NbTiO4 in I-4m2, tetragonal | SCAN | electronic density of states near the Fermi level (within about 0.2 eV) 0.448 states/eV per atom | spin polarization around the Fermi energy 72.61 % | largest local spin magnetic moment μ_spin 0.463 μB
Rb4NCl in C2/m, monoclinic | DFT (LDA) (remark: doubtful: it relaxed to a cell whose proportions differ from the given one's by over 8%) | cell volume per atom 39.7 Å3/atom
PrOBr in P4/nmm, tetragonal | DFT-PBEsol | total magnetic moment per atom 0.67 μB per atom
CuPt-ordered In2AsSb | PET-MAD-S 1.6 (machine-learned potential) | elastic tensor component C44 19.34 GPa | Poisson's ratio (Voigt–Reuss–Hill average) 0.307 | empirical-model Hv 3.239 GPa | longitudinal wave speed cL in a polycrystal 3.708 km s⁻¹ | aggregate shear-wave velocity VS 1.956 km s⁻¹ | θD from the mean sound velocity 206.0 K
Si4C3Ge in Pmm2, at 6 GPa | GFN1-xTB (tight binding) | cell volume per atom 13.7 Å3/atom
Mo2W3Ta in Cm, monoclinic | DFT (LDA) | cell volume per atom 15.6 Å3/atom
Ge15Si in Pm, monoclinic, external pressure of 3 GPa | Tersoff (force field) | cell volume per atom 21.7 Å3/atom
Sn2ZrTiO6 in P4/mmm | DFT-PBE | orientationally averaged effective hole mass (harmonic average) 0.372 m₀
L12 Ni3Mn in Pm-3m, -0.5% biaxial strain in the (111) plane | DFT-PBEsol | total magnetic moment per atom 1.12 μB per atom [measured: unstrained Ni3Mn (Pm-3m): saturation moment per atom = 1.015 μB (ordered, annealed 3 weeks at 470 C, extrapolated to infinite field and 0 K, specific magnetization)]
CrNbN2 in P4/mmm, tetragonal, +3% [100] uniaxial strain | DFT (LDA) | electronic density of states near the Fermi level (within about 0.2 eV) 0.477 states/eV per atom | average Fermi velocity 5.664 10⁵ m/s | spin polarization around the Fermi energy 3.27 % | largest local spin magnetic moment μ_spin 2.030 μB
hexagonal ZnSe, +1% (0001) biaxial strain | DFT-PBEsol | computed Eg (direct) 1.044 eV [measured: unstrained ZnSe (wurtzite, P63mc): band gap = 2.8 eV]
Mo2TaN3 in P-3m1, trigonal | DFT-r2SCAN | electronic density of states near the Fermi level (within about 0.4 eV) 0.411 states/eV per atom | E − E(P-6m2 ordering) 0.631 meV atom⁻¹